DFT results

crystal, symmetry, theory, Vzz(Ni) [×10²¹ V/m²], quadrupole asymmetry parameter for nickel, magnitude of CQ(Ni) [MHz], maximum nickel nuclear quadrupole resonance (NQR) frequency [MHz]
niobium nickel germanide (Nb2NiGe2), C2/m, r2SCAN, 2.52, 0.31, 9.87, 5.01